* K3NaMo2O8 (C2/c): r2SCAN meta-GGA G 17.4 GPa, E-modulus 44.0 GPa, Poisson ratio 0.26, ρ_calc 3.22 g/cc, K 29.7 GPa, universal anisotropy 0.79
* SrFeSe2O8 (P-1): r²SCAN+U G 30.0 GPa, E-modulus 77.0 GPa, Poisson ratio 0.28, ρ_calc 4.57 g/cc, K 57.3 GPa, universal anisotropy 0.67
* Cr2GaBiS6 (P2_1/m): r2SCAN meta-GGA G 32.0 GPa, E-modulus 79.5 GPa, Poisson ratio 0.24, ρ_calc 4.64 g/cc, K 49.8 GPa, universal anisotropy 0.70
* InCuNd (P-62m): r2SCAN meta-GGA G 26.6 GPa, E-modulus 71.4 GPa, Poisson ratio 0.34, ρ_calc 7.96 g/cc, K 74.2 GPa, universal anisotropy 4.9
* ThOs4As12 (Im-3): r2SCAN meta-GGA G 104 GPa, E-modulus 254 GPa, Poisson ratio 0.22, ρ_calc 10 g/cc, K 149 GPa, universal anisotropy 0.07
* Au2AgMg3 (P4/mmm): r2SCAN meta-GGA G 34.0 GPa, E-modulus 89.8 GPa, Poisson ratio 0.32, ρ_calc 9.01 g/cc, K 84.0 GPa, universal anisotropy 2.2
* double perovskite OsCa3O6: r2SCAN meta-GGA G 61.5 GPa, E-modulus 160 GPa, Poisson ratio 0.30, ρ_calc 5.30 g/cc, K 130 GPa, universal anisotropy 0.34
* AgRhCa6Sr2 (Fm-3m): r2SCAN meta-GGA G 11.9 GPa, E-modulus 30.5 GPa, Poisson ratio 0.28, ρ_calc 2.67 g/cc, K 23.2 GPa, universal anisotropy 0.18
* La6As2TeS3 (C2/m): r²SCAN+rVV10 G 42.0 GPa, E-modulus 106 GPa, Poisson ratio 0.27, ρ_calc 5.97 g/cc, K 76.1 GPa, universal anisotropy 1.7
* Ca2Au2SbAs (P3m1): r2SCAN meta-GGA G 29.3 GPa, E-modulus 75.2 GPa, Poisson ratio 0.29, ρ_calc 7.77 g/cc, K 49.8 GPa, universal anisotropy 0.83
* PdRhZrSc (F-43m): r2SCAN meta-GGA G 35.6 GPa, E-modulus 98.8 GPa, Poisson ratio 0.39, ρ_calc 8.09 g/cc, K 148 GPa, universal anisotropy 0.42
* WTi (P2_1/m): r2SCAN meta-GGA G 53.1 GPa, E-modulus 146 GPa, Poisson ratio 0.37, ρ_calc 11.9 g/cc, K 190 GPa, universal anisotropy 0.49